silicon-rich amorphous SiN:H network in which H makes up 13% of the atoms (Si<sub>52</sub>N<sub>56</sub>H<sub>16</sub> cell), reaction Si-Si + H2 → Si-H + H-Si of one molecule with one Si-Si bond, lowest-lying among such bonds considered / rev-vdW-DF2 on r2SCAN+rVV10 geometries (remark: the same calculation in r2SCAN+rVV10 missed its lab check on reaction energies; the glass is a bond-switching model) / energy of reaction from the separated gas molecule and glass, negative when energetically favored -0.41 eV
reaction iPr-amd* → CH3CH(CH3)NC(CH3)N* + CH3CHCH3* on Al/Cu-terminated θ-CuAl2(101), iPr-amd: N,N'-diisopropylacetamidinate / rev-vdW-DF2 (remark: not checked against measurements) / reaction energy with each species adsorbed separately -0.43 eV
the reaction Al(CH2CHCH2)Cl2* → AlCl2* + CH2CHCH2* on Al-terminated NiAl(100) / rev-vdW-DF2 (remark: this method puts whole depositions too far uphill) / reaction energy with each species adsorbed separately -0.35 eV
amorphous GeSe, reaction Ge-Ge + HCl → Ge-Cl + H-Ge of one molecule with one Ge-Ge bond, at one 2.6 Å bond picked for a low transition state, with the attacked Ge bonded to 3 Se and 1 Ge, and the leaving Ge to 2 Se and 1 Ge at angles of 92° and 93° to the bond / r2SCAN on r2SCAN+rVV10 geometries (remark: the same calculation in r2SCAN+rVV10 missed its lab check on reaction energies; a learned potential made the glass; the attacked bond doesn't fully break) / energy of reaction from the separated gas molecule and glass, negative when energetically favored 0.57 eV
reaction ScCp2Cl* → ScCpCl* + (Cp)* on Sc/Si-terminated ScSi(010) (axes c < a < b) / rev-vdW-DF2 (remark: this method puts whole depositions too far uphill) / reaction energy with each species adsorbed separately -0.01 eV
reaction Zr(MeCp)2* → Zr(MeCp)* + (MeCp)* on Al-terminated D023-ZrAl3(110) / r2SCAN+rVV10//rev-vdW-DF2 (remark: this method puts whole depositions too far uphill) / reaction energy with each species adsorbed separately -0.39 eV
elementary step CH<sub>3</sub>CH<sub>2</sub>CH<sub>2</sub>CH<sub>2</sub>* + * → CH<sub>3</sub>CH<sub>2</sub>CH<sub>2</sub>CH* + H* on Rh(100) / rev-vdW-DF2 (remark: not checked against measurements) / reaction energy with each species adsorbed separately -0.30 eV
La<sub>2</sub>O<sub>3</sub> with an amorphous structure, reaction La-O + HBr → La-Br + H-O of one molecule with one La-O bond, one representative bond of length 2.46 Å between the attacked La (bound to 7 O) and the departing O (bound to 4 La, at 104°, 106° and 135° to the bond) / rev-vdW-DF2 on r2SCAN+rVV10 geometries (remark: the same calculation in r2SCAN+rVV10 missed its lab check on reaction energies; a learned potential made the glass; other bonds change too; the search is unsure in glasses with a metal; the molecule falls apart with no barrier; the attacked bond doesn't fully break; includes a lasting rearrangement of the glass) / energy of reaction from the separated gas molecule and glass, negative when energetically favored -0.96 eV
the reaction N(CH3)2* → CH3NCH2* + H* on Al-terminated Al3Ti(110) precovered with 11.4 C per nm², 1.4 nm² cell / optB88-vdW//rev-vdW-DF2 (remark: not checked against measurements; the surface itself rearranges; an adsorbed state may be short-lived; may include a further rebuilding of the surface) / reaction energy with each species adsorbed separately 0.37 eV
4H-SiC(0001) with a single hydrogen atom chemisorbed on each first-layer Si atom, etch step (*C)3Si• + ClF3(g) → (*C)3SiF + ClF2(g) (the dangling bond taking F from ClF3), computational cell spanning 0.98 nm² in the surface plane / HSE06-D3(BJ)//r2SCAN+rVV10 with a ωB97M-V cluster correction (remark: not checked against measurements; a state is metallic, and so sensitive to the k-mesh; its electronic state is in doubt; on the hexagonally stacked one of this polytype's two terraces) / energy of reaction from infinitely separated reactants to surface-bound products prior to desorption -4.77 eV
the reaction CH3C(CH)NCCHN* → CH2C(CH)NCCHN* + H* on Co/Si-terminated CoSi2(110) / rev-vdW-DF2 (remark: not checked against measurements) / reaction energy with each species adsorbed separately 0.41 eV
reaction Si2H6* → 2 SiH3* on Si-terminated C54-TiSi2(111) precovered with 5.9 I per nm², 1.36 nm² of surface per periodic cell / optB88-vdW//rev-vdW-DF2 (remark: not checked against measurements; the surface itself rearranges; the layer has a lower arrangement that the search missed) / reaction energy with each species adsorbed separately -0.13 eV
CH<sub>3</sub>OH* dissociation into CH<sub>3</sub>* and OH* on Ru(10-15) with 8.9 preadsorbed CO per nm², 1.35 nm² of surface per periodic cell / r2SCAN+rVV10//rev-vdW-DF2 (remark: not checked against measurements; the layer rearranges into a higher form than its reference, and a lower one may exist; the search may have missed a lower arrangement of the layer) / reaction energy with each species adsorbed separately -0.76 eV
adatom-reconstructed clean Ge(111)-2×2, reaction PH2C(CH3)3(g) → PH2* + C(CH3)3* (dissociative adsorption; PH2 goes to the Ge rest atom and C(CH3)3 to the Ge adatom) at an adatom and the nearest rest atom (bare Ge and bare Ge), cell cross-section 1.66 nm² parallel to the surface / r2SCAN+rVV10 (remark: not checked against measurements; other bonds change too) / reaction energy ΔE, separated reactants → product -1.23 eV
dissociation of Si<sub>3</sub>H<sub>8</sub>* into SiH<sub>3</sub>SiH<sub>2</sub>* and SiH<sub>3</sub>* on the Co/Si-terminated CoSi(100) surface precovered with 13.7 Si atoms per nm², 1.17 nm² of surface per periodic cell / optB88-vdW//rev-vdW-DF2 (remark: not checked against measurements) / reaction energy with each species adsorbed separately -1.26 eV
H/Si(110) at a coverage of one H on every top-layer Si atom, etch step (*Si)(*SiH)2Si• + ClF3(g) → (*Si)(*SiH)2SiF + ClF2(g) (the dangling bond taking F from ClF3), computational cell spanning 1.25 nm² in the surface plane / HSE06-D3(BJ)//r2SCAN+rVV10 with a ωB97M-V cluster correction (remark: not checked against measurements; a structure isn't fully relaxed; other bonds change too) / ΔE<sub>rxn</sub> with reactants and products at infinite separation -3.78 eV / desorption energy of the gas-phase product 3.03 eV
reaction Ni(dmap)* + H* → Ni* + Hdmap* on Ni/Si-terminated NiSi(010) (axes b < a < c), Hdmap: 1-dimethylamino-2-propanol, dmap: 1-dimethylamino-2-propoxide / optB88-vdW//rev-vdW-DF2 (remark: this method puts whole depositions too far uphill) / reaction energy with each species adsorbed separately 1.58 eV
elementary step CF<sub>4</sub>* + * → CF<sub>3</sub>* + F* on Ir(100) / optB88-vdW//rev-vdW-DF2 (remark: not checked against measurements) / reaction energy with each species adsorbed separately -0.49 eV
La<sub>2</sub>Si<sub>2</sub>O<sub>7</sub> with an amorphous structure, reaction Si-O + HF → Si-F + H-O of one molecule with one Si-O bond, averaged over 3 representative bonds / r2SCAN on r2SCAN+rVV10 geometries (remark: the same calculation in r2SCAN+rVV10 missed its lab check on reaction energies; a learned potential made the glass; the search is unsure in glasses with a metal; many such bonds gave no path; at some sites the attacked bond doesn't fully break) / energy of reaction from the separated gas molecule and glass, negative when energetically favored 0.35 eV
Al–amidinate cleavage in adsorbed [MeC(NMe)2]AlCl yielding surface-bound AlCl and MeC(NMe)2 fragments on Al/Ru-terminated RuAl(110), Me-amd: N,N'-dimethylacetamidinate / rev-vdW-DF2 (remark: this method puts whole depositions too far uphill) / reaction energy with each species adsorbed separately 0.02 eV
SiCl<sub>2</sub>OCH<sub>3</sub>* dissociation into CH<sub>3</sub>O* + SiCl<sub>2</sub>* on the silicon-terminated (210) surface of HfSi (b < c < a setting) / r2SCAN+rVV10//rev-vdW-DF2 (remark: not checked against measurements) / reaction energy with each species adsorbed separately 0.27 eV
densified form of amorphous SiO<sub>2</sub>, reaction Si-O + H2 → Si-H + H-O of one molecule with one Si-O bond, scission of one 1.65 Å bond chosen for its low-energy product, with 4 O around the attacked silicon and 2 Si subtending 124° at the leaving oxygen / r2SCAN on r2SCAN+rVV10 geometries (remark: the same calculation in r2SCAN+rVV10 missed its lab check on reaction energies; the glass is a bond-switching model) / energy of reaction from the separated gas molecule and glass, negative when energetically favored 0.40 eV
ZnF<sub>2</sub>(110) surface with one added formula unit of ZnF<sub>2</sub>, ligand transfer F* + HCl → Cl* + HF, which hands Cl to the added Zn atom (originally bonded to 5 F), simulation cell with a 1.65 nm² cross-section parallel to the surface / r2SCAN+rVV10 (remark: not checked against measurements; the product has a lower form) / ΔE (separated reactants → separated products) 0.03 eV / desorption energy (E<sub>des</sub>) of the gas-phase product 0.95 eV
Zn<sub>2</sub>SiO<sub>4</sub> with an amorphous structure, reaction Si-O + NH3 → Si-NH2 + H-O of one molecule with one Si-O bond, at a 1.61 Å scissile bond chosen as representative, where the attacked silicon has 4 O ligands and the leaving oxygen binds 1 Si and 2 Zn at 108° and 143° to the bond / PBE0-D3(BJ) on r2SCAN+rVV10 geometries (remark: the same calculation in r2SCAN+rVV10 missed its lab check on reaction energies; a learned potential made the glass; other bonds change too; the search is unsure in glasses with a metal; the attacked bond doesn't fully break) / energy of reaction from the separated gas molecule and glass, negative when energetically favored 1.41 eV